First-principles data

[RPBE+D3(BJ)] Sn3S2Se4 in R3, at 2 GPa: calculated lowest direct bandgap = 0.819 eV